Simulation summary

[r2SCAN+rVV10] RaPrCuS3 (Cmcm): density = 5.77 g/cm³, formation energy with respect to competing phases = -53 meV per atom
[r²SCAN] Ca2Fe2N3 (C2/m, no. 12): density = 4.20 g/cm³, formation energy with respect to competing phases = 6 meV per atom, cohesion energy = 4.71 eV/atom
[r²SCAN] Y2Ti3O9 (P2_1/c, no. 14): density = 4.73 g/cm³, formation energy with respect to competing phases = 73 meV per atom, cohesion energy = 6.93 eV/atom
[r²SCAN] Sc3Mg7N2 (P-3m1, no. 164): density = 2.40 g/cm³, formation energy with respect to competing phases = 20 meV per atom, cohesion energy = 3.52 eV/atom, Fermi-level density of states = 0.49 per eV per atom
[r2SCAN+U] NaPb2Mn2V3O12 (I-42d, no. 122): density = 5.60 g/cm³, formation energy with respect to competing phases = -19 meV per atom
[r2SCAN+U] Co4Mn5O10 (Cc, no. 9): density = 4.93 g/cm³, formation energy with respect to competing phases = 69 meV per atom
[r²SCAN] V2Mn3Fe4Si3 (P-3m1, no. 164): density = 7.35 g/cm³, formation energy with respect to competing phases = 28 meV per atom, cohesion energy = 4.64 eV/atom, Fermi-level density of states = 0.22 per eV per atom
[r²SCAN] ZrBeP2 (I-42d, no. 122): density = 3.28 g/cm³, formation energy with respect to competing phases = 435 meV per atom, cohesion energy = 4.59 eV/atom